Calculated properties

r2SCAN+rVV10 gives B1 Cd1 F4 I1 in C2/m, No. 12 a per-atom electron population of the occupied F(2p) states of 5.6 and a barycentre of the filled part of the F 2p band referenced to the valence band edge E_v of -4.84 eV. r2SCAN gives Cr2 Fe1 N1 Zn1 in P4/mmm, No. 123 a per-atom electron population of the occupied N(2p) states of 4.3 and a mean energy of the filled nitrogen 2p states measured from the Fermi level of -6.63 eV. r2SCAN predicts that Cu1 Ni4 Sb1 in C2/m, No. 12 has a per-atom electron population of the occupied Ni(3d) states of 9.0, a mean energy of the filled nickel 3d states measured from the Fermi level of -1.74 eV, a per-atom electron population of the occupied Cu(3d) states of 9.7, a mean energy of the filled copper 3d states measured from the Fermi level of -3.32 eV, a per-atom electron population of the occupied Sb(5s) states of 1.6 and a mean energy of the filled antimony 5s states measured from the Fermi level of -11.07 eV. r2SCAN predicts that La6Cu8P8O3 in C222 has a per-atom electron population of the occupied P(3p) states of 3.9, a mean energy of the filled phosphorus 3p states measured from the Fermi level of -3.95 eV, a per-atom electron population of the occupied O(2p) states of 4.7 and a mean energy of the filled oxygen 2p states measured from the Fermi level of -4.30 eV. r2SCAN predicts that Ca3 Na1 O6 Ru1 in R-3c, No. 167 has a per-atom electron population of the occupied Ru(4d) states of 5.6, a barycentre of the filled part of the Ru 4d band referenced to the valence band edge E_v of -4.12 eV, a per-atom electron population of the occupied O(2p) states of 5.2 and a barycentre of the filled part of the O 2p band referenced to the valence band edge E_v of -2.36 eV. r2SCAN+rVV10 gives Ag3 As2 Cs2 K1 in R-3m, No. 166 a per-atom electron population of the occupied Cs(5p) states of 6.0, a barycentre of the filled part of the Cs 5p band referenced to the valence band edge E_v of -8.79 eV, a per-atom electron population of the occupied K(3p) states of 6.0, a barycentre of the filled part of the K 3p band referenced to the valence band edge E_v of -15.25 eV, a per-atom electron population of the occupied Ag(4d) states of 9.8 and a barycentre of the filled part of the Ag 4d band referenced to the valence band edge E_v of -3.78 eV. r2SCAN predicts that Cu1 Fe2 Y5 in I4/mcm, No. 140 has a per-atom electron population of the occupied Y(4d) states of 2.1, a mean energy of the filled yttrium 4d states measured from the Fermi level of -1.55 eV, a per-atom electron population of the occupied Fe(3d) states of 6.8, a mean energy of the filled iron 3d states measured from the Fermi level of -2.43 eV, a per-atom electron population of the occupied Cu(3d) states of 9.7 and a mean energy of the filled copper 3d states measured from the Fermi level of -3.11 eV. r2SCAN predicts that Co5 Ir2 in C2/m, No. 12 has a per-atom electron population of the occupied Co(3d) states of 7.7, a mean energy of the filled cobalt 3d states measured from the Fermi level of -2.99 eV, a per-atom electron population of the occupied Ir(5d) states of 8.1 and a mean energy of the filled iridium 5d states measured from the Fermi level of -3.55 eV. r2SCAN+rVV10 predicts that Bi1 Sb2 Sc4 Te1 in P2/m, No. 10 has a per-atom electron population of the occupied Sc(3d) states of 1.8, a mean energy of the filled scandium 3d states measured from the Fermi level of -2.67 eV, a per-atom electron population of the occupied Bi(6s) states of 1.7, a mean energy of the filled bismuth 6s states measured from the Fermi level of -11.42 eV, a per-atom electron population of the occupied Bi(6p) states of 4.0 and a mean energy of the filled bismuth 6p states measured from the Fermi level of -2.78 eV. r2SCAN predicts that Al2 Bi1 La1 O6 in Imm2, No. 44 has a per-atom electron population of the occupied La(5d) states of 1.1, a barycentre of the filled part of the La 5d band referenced to the valence band edge E_v of -2.78 eV, a per-atom electron population of the occupied La(4f) states of 0.2, a barycentre of the filled part of the La 4f band referenced to the valence band edge E_v of -1.75 eV, a per-atom electron population of the occupied Bi(6s) states of 1.7 and a barycentre of the filled part of the Bi 6s band referenced to the valence band edge E_v of -8.01 eV. r2SCAN+rVV10 predicts that Hg1 Np1 O8 Te2 in C2/m, No. 12 has a per-atom electron population of the occupied Hg(5d) states of 9.8, a barycentre of the filled part of the Hg 5d band referenced to the valence band edge E_v of -5.73 eV, a per-atom electron population of the occupied Np(6d) states of 1.7, a barycentre of the filled part of the Np 6d band referenced to the valence band edge E_v of -4.21 eV, a per-atom electron population of the occupied Np(5f) states of 3.7 and a barycentre of the filled part of the Np 5f band referenced to the valence band edge E_v of -1.79 eV. r2SCAN+rVV10 predicts that Ag2ZnP2S6 in C2/c has a per-atom electron population of the occupied Ag(4d) states of 9.8, a barycentre of the filled part of the Ag 4d band referenced to the valence band edge E_v of -2.99 eV, a per-atom electron population of the occupied Zn(3d) states of 10, a barycentre of the filled part of the Zn 3d band referenced to the valence band edge E_v of -6.42 eV, a per-atom electron population of the occupied P(3p) states of 2.9 and a per-atom electron population of the occupied S(3p) states of 4.7. r2SCAN+rVV10 gives Br9 Cs3 Sc2 in P6_3/mmc, No. 194 a per-atom electron population of the occupied Cs(5p) states of 6.0, a barycentre of the filled part of the Cs 5p band referenced to the valence band edge E_v of -6.57 eV, a per-atom electron population of the occupied Sc(3d) states of 1.6, a per-atom electron population of the occupied Br(4p) states of 5.5 and a barycentre of the filled part of the Br 4p band referenced to the valence band edge E_v of -1.35 eV. r2SCAN gives Al1 Ba2 Ge1 Pd6 in C2/m, No. 12 a per-atom electron population of the occupied Ge(4s) states of 1.4, a mean energy of the filled germanium 4s states measured from the Fermi level of -9.19 eV, a per-atom electron population of the occupied Ge(4p) states of 3.0 and a mean energy of the filled germanium 4p states measured from the Fermi level of -3.14 eV. r2SCAN gives Co1 La6 Sn2 in Fm-3m, No. 225 a per-atom electron population of the occupied Sn(5s) states of 1.4, a mean energy of the filled tin 5s states measured from the Fermi level of -7.00 eV, a per-atom electron population of the occupied Sn(5p) states of 3.0 and a mean energy of the filled tin 5p states measured from the Fermi level of -1.74 eV. r2SCAN+rVV10 predicts that CsNpTe2 in P63/mmc has a per-atom electron population of the occupied Cs(5p) states of 6.0, a barycentre of the filled part of the Cs 5p band referenced to the valence band edge E_v of -9.39 eV, a per-atom electron population of the occupied Np(6d) states of 1.9, a per-atom electron population of the occupied Np(5f) states of 4.2, a barycentre of the filled part of the Np 5f band referenced to the valence band edge E_v of -0.86 eV and a per-atom electron population of the occupied Te(5s) states of 1.7. r2SCAN gives In2 O7 Rh2 in Fd-3m, No. 227 a per-atom electron population of the occupied O(2p) states of 4.8 and a mean energy of the filled oxygen 2p states measured from the Fermi level of -3.84 eV. r2SCAN gives Dy3 Ga1 Ni1 Se7 in P6_3, No. 173 a per-atom electron population of the occupied Se(4p) states of 4.7 and a barycentre of the filled part of the Se 4p band referenced to the valence band edge E_v of -2.47 eV. r2SCAN predicts that B1 Pd1 Pt2 in Imma, No. 74 has a per-atom electron population of the occupied Pd(4d) states of 9.2, a mean energy of the filled palladium 4d states measured from the Fermi level of -2.95 eV, a per-atom electron population of the occupied Pt(5d) states of 8.9, a mean energy of the filled platinum 5d states measured from the Fermi level of -3.61 eV, a per-atom electron population of the occupied B(2p) states of 2.3 and a mean energy of the filled boron 2p states measured from the Fermi level of -5.16 eV. r2SCAN predicts that Au2 Pd9 Sb1 in P4/mmm, No. 123 has a per-atom electron population of the occupied Pd(4d) states of 9.4, a mean energy of the filled palladium 4d states measured from the Fermi level of -2.46 eV, a per-atom electron population of the occupied Au(5d) states of 9.7, a mean energy of the filled gold 5d states measured from the Fermi level of -4.04 eV, a per-atom electron population of the occupied Sb(5s) states of 1.6 and a mean energy of the filled antimony 5s states measured from the Fermi level of -10.14 eV. r2SCAN+rVV10 predicts that Ba2 S1 Sb2 Sc2 in I4/mmm, No. 139 has a per-atom electron population of the occupied Sb(5p) states of 4.5, a mean energy of the filled antimony 5p states measured from the Fermi level of -2.74 eV, a per-atom electron population of the occupied S(3p) states of 4.8 and a mean energy of the filled sulfur 3p states measured from the Fermi level of -5.51 eV. r2SCAN predicts that Ni1 Th1 in Pnma, No. 62 has a per-atom electron population of the occupied Th(6d) states of 3.0, a mean energy of the filled thorium 6d states measured from the Fermi level of -2.26 eV, a per-atom electron population of the occupied Th(5f) states of 0.5, a mean energy of the filled thorium 5f states measured from the Fermi level of -1.69 eV, a per-atom electron population of the occupied Ni(3d) states of 8.8 and a mean energy of the filled nickel 3d states measured from the Fermi level of -2.25 eV. r2SCAN gives ordered Ta0.5Nb0.5Ga in Pmc2_1, No. 26 a per-atom electron population of the occupied Ga(4p) states of 2.3 and a mean energy of the filled gallium 4p states measured from the Fermi level of -3.65 eV. r2SCAN predicts that Mg6PdAg3 in P21/m has a per-atom electron population of the occupied Pd(4d) states of 9.7, a mean energy of the filled palladium 4d states measured from the Fermi level of -3.13 eV, a per-atom electron population of the occupied Ag(4d) states of 9.9 and a mean energy of the filled silver 4d states measured from the Fermi level of -5.39 eV.